DFT results

formula; space group; method; remark; result
FeV2Se4; Cm; r2SCAN+U and HSE06; signs depend on the cell's orientation; "piezoelectric strain coefficient (d21) 0.2 pC/N; piezoelectric strain coefficient (d22) -1.9 pC/N; piezoelectric strain coefficient (d23) 0.8 pC/N; piezoelectric strain coefficient (d24) 3.1 pC/N; piezoelectric strain coefficient (d25) 1.5 pC/N; piezoelectric strain coefficient (d26) 0.4 pC/N"
TaV2O6; P1; r2SCAN+U and HSE06; signs depend on the cell's orientation; "piezoelectric strain coefficient (d31) -3.0 pC/N; piezoelectric strain coefficient (d32) 1.3 pC/N; piezoelectric strain coefficient (d33) -1.2 pC/N; piezoelectric strain coefficient (d34) -3.1 pC/N; piezoelectric strain coefficient (d35) -2.4 pC/N; piezoelectric strain coefficient (d36) 2.7 pC/N"
Sr6(BP4O16)(PO4); I-4c2; DFT-r2SCAN; signs depend on the cell's orientation; "piezoelectric strain coefficient (d15) 14.6 pC/N; piezoelectric strain coefficient (d31) -0.9 pC/N"
huntite-type terbium aluminum borate; -; DFT-r2SCAN; signs depend on the cell's orientation; "piezoelectric strain coefficient (d11) 5.8 pC/N; piezoelectric strain coefficient (d14) -8.6 pC/N"
HgZnSe2; Pna2_1; r2SCAN+rVV10 and r2SCAN; signs depend on the cell's orientation; "piezoelectric strain coefficient (d15) 10.4 pC/N; piezoelectric strain coefficient (d24) 9.7 pC/N; piezoelectric strain coefficient (d31) 3.2 pC/N; piezoelectric strain coefficient (d32) 3.4 pC/N; piezoelectric strain coefficient (d33) -5.2 pC/N"
ZnBe2Se3; Cc; DFT-r2SCAN; signs depend on the cell's orientation; "piezoelectric strain coefficient (d11) -1.0 pC/N; piezoelectric strain coefficient (d12) 0.9 pC/N; piezoelectric strain coefficient (d13) 0.0 pC/N; piezoelectric strain coefficient (d15) -1.4 pC/N; piezoelectric strain coefficient (d24) -1.3 pC/N; piezoelectric strain coefficient (d26) 1.8 pC/N"
CoAl3O6; R3; r2SCAN+U; signs depend on the cell's orientation; "piezoelectric strain coefficient (d11) -0.2 pC/N; piezoelectric strain coefficient (d14) 0.1 pC/N; piezoelectric strain coefficient (d15) 1.3 pC/N; piezoelectric strain coefficient (d22) 0.4 pC/N; piezoelectric strain coefficient (d31) 0.5 pC/N; piezoelectric strain coefficient (d33) -0.4 pC/N"
ZnAlAsS; R3m; DFT-r2SCAN; signs depend on the cell's orientation; "piezoelectric strain coefficient (d15) -0.7 pC/N; piezoelectric strain coefficient (d22) -0.4 pC/N; piezoelectric strain coefficient (d31) -0.6 pC/N; piezoelectric strain coefficient (d33) -0.9 pC/N"
LaGaOS2; Pca2_1; DFT-r2SCAN; signs depend on the cell's orientation; "piezoelectric strain coefficient (d15) 0.6 pC/N; piezoelectric strain coefficient (d24) 3.4 pC/N; piezoelectric strain coefficient (d31) 0.9 pC/N; piezoelectric strain coefficient (d32) 1.2 pC/N; piezoelectric strain coefficient (d33) -1.1 pC/N"
15R-SiC; R3m; DFT-r2SCAN; signs depend on the cell's orientation; "piezoelectric strain coefficient (d15) 0.1 pC/N; piezoelectric strain coefficient (d22) 0.0 pC/N; piezoelectric strain coefficient (d31) 0.0 pC/N; piezoelectric strain coefficient (d33) 0.1 pC/N"
Sr3Ca3As4P2; P-62m; r2SCAN+rVV10 and r2SCAN; signs depend on the cell's orientation; piezoelectric strain coefficient (d11) -2.8 pC/N
Ag2In2GeS6; Cc; DFT-r2SCAN; signs depend on the cell's orientation; "piezoelectric strain coefficient (d11) 2.4 pC/N; piezoelectric strain coefficient (d12) -2.2 pC/N; piezoelectric strain coefficient (d13) -1.4 pC/N; piezoelectric strain coefficient (d15) 0.5 pC/N; piezoelectric strain coefficient (d24) 6.1 pC/N; piezoelectric strain coefficient (d26) -6.1 pC/N"